Simulation summary

Within r²SCAN, an O atom (bonded to 3 Ga; 2.91 Å from the defect) at an O vacancy (charge +2; the missing O was bonded to 3 Ga; nearest metals Ga at 2.1 Å, Ga at 2.6 Å, Ga at 2.7 Å, Ga at 3.1 Å and Ga at 3.4 Å) in amorphous In-Ga oxide (In:Ga = 1:5) (remark: not checked against measurements; a learned potential made the glass; includes a lasting rearrangement of the glass; without the cell's charged background, about 0.2 eV higher per unit of positive charge; with the core hole its sign may differ) is found to have an initial-state chemical shift of the O 1s binding energy from its mean in the defect-free film of 0.71 eV and a defect-induced initial-state shift in the O 1s binding energy of the same atom of 0.52 eV.

Within r²SCAN, an O atom (bonded to 2 In, 1 Ga and 1 Zn; 3.99 Å from the defect) at interstitial H (charge -1; as H on metal; nearest metals In at 1.8 Å, Zn at 1.8 Å, In at 3.0 Å, Zn at 3.1 Å and Zn at 3.2 Å) in amorphous In-Ga-Zn oxide (In:Ga:Zn = 2:1:2) (remark: not checked against measurements; a learned potential made the glass; usually not the lowest form at this charge; without the cell's charged background, about 0.2 eV higher per unit of positive charge; with the core hole its sign may differ) is found to have an initial-state chemical shift of the O 1s binding energy from its mean in the defect-free film of 0.39 eV and a defect-induced initial-state shift in the O 1s binding energy of the same atom of 0.15 eV.

Within r²SCAN, an O atom (bonded to 4 In; 2.85 Å from the defect) at an O vacancy holding one H (charge +1; as H on metal; the missing O was bonded to 3 In; nearest metals In at 1.8 Å, In at 2.1 Å, In at 3.5 Å, In at 3.6 Å and In at 3.6 Å) in amorphous oxide of In and Zn in the atomic ratio 2:1 (remark: not checked against measurements; a learned potential made the glass; includes a lasting rearrangement of the glass; without the cell's charged background, about 0.2 eV higher per unit of positive charge; with the core hole its sign may differ) is found to have an initial-state chemical shift of the O 1s binding energy from its mean in the defect-free film of -0.18 eV and a defect-induced initial-state shift in the O 1s binding energy of the same atom of -0.06 eV.

Within r²SCAN, an O atom (bonded to 1 In, 1 Ga and 1 Zn; to 2 In, 1 Ga and 1 Zn without the defect; 3.29 Å from the defect) at an O vacancy holding two H (charge 0; as two H on metals; the missing O was bonded to 2 In and 2 Zn; nearest metals Zn at 1.8 Å, Zn at 2.0 Å, In at 2.2 Å, Ga at 3.4 Å and Ga at 3.5 Å) in a-InGaZnO₄ (cooling rate 270 K/ps) (remark: not checked against measurements; a learned potential made the glass; includes a lasting rearrangement of the glass; with the core hole its sign may differ) is found to have an initial-state chemical shift of the O 1s binding energy from its mean in the defect-free film of -0.38 eV and a defect-induced initial-state shift in the O 1s binding energy of the same atom of -0.28 eV.

Within r²SCAN, an O atom (bonded to 1 In and 3 Zn; to 2 In and 2 Zn without the defect; 2.42 Å from the defect) at an O vacancy (charge 0; the missing O was bonded to 1 In and 3 Zn; nearest metals In at 1.7 Å, Zn at 1.8 Å, Zn at 1.9 Å, Zn at 2.3 Å and Zn at 3.4 Å) in amorphous In-Zn oxide (In:Zn = 1:3) (remark: not checked against measurements; a learned potential made the glass; with the core hole its sign may differ) is found to have an initial-state chemical shift of the O 1s binding energy from its mean in the defect-free film of 0.27 eV and a defect-induced initial-state shift in the O 1s binding energy of the same atom of 0.04 eV.

An O atom (bonded to 2 Ga and 2 Zn; 3.97 Å from the defect) at an O vacancy (charge +2; the missing O was bonded to 4 In; nearest metals In at 2.4 Å, In at 2.6 Å, In at 2.6 Å, In at 2.7 Å and Ga at 3.8 Å) in amorphous multicomponent oxide with In, Ga and Zn cations in a mole ratio of 3:2:1 was studied in r²SCAN (remark: not checked against measurements; a learned potential made the glass; without the cell's charged background, about 0.2 eV higher per unit of positive charge; with the core hole its sign may differ), where its initial-state chemical shift of the O 1s binding energy from its mean in the defect-free film equals 0.49 eV and its defect-induced initial-state shift in the O 1s binding energy of the same atom equals 0.06 eV.

An O atom (bonded to 1 In and 2 Ga; 3.69 Å from the defect) at interstitial H (charge +1; as a hydroxyl; nearest metals Zn at 2.4 Å, In at 2.6 Å, Ga at 2.7 Å, In at 3.1 Å and In at 3.1 Å) in amorphous multicomponent oxide with In, Ga and Zn cations in a mole ratio of 3:1:1 was studied in r²SCAN (remark: not checked against measurements; a learned potential made the glass; without the cell's charged background, about 0.2 eV higher per unit of positive charge; with the core hole its sign may differ), where its initial-state chemical shift of the O 1s binding energy from its mean in the defect-free film equals 0.06 eV and its defect-induced initial-state shift in the O 1s binding energy of the same atom equals 0.29 eV.

An O atom (bonded to 1 Ga and 2 Zn; 2.88 Å from the defect) at interstitial H (charge -1; as a hydroxyl; nearest metals Zn at 2.5 Å, Zn at 2.6 Å, In at 2.7 Å, Ga at 3.0 Å and Zn at 3.0 Å) in amorphous multicomponent oxide with In, Ga and Zn cations in a mole ratio of 1:3:6 was studied in r²SCAN (remark: not checked against measurements; a learned potential made the glass; it may ionize in a larger cell; metals trap two of the electrons, and in HSE06 such forms are almost never as stable as charge +1; includes a lasting rearrangement of the glass; without the cell's charged background, about 0.2 eV higher per unit of positive charge; with the core hole its sign may differ), where its initial-state chemical shift of the O 1s binding energy from its mean in the defect-free film equals -0.09 eV and its defect-induced initial-state shift in the O 1s binding energy of the same atom equals -0.01 eV.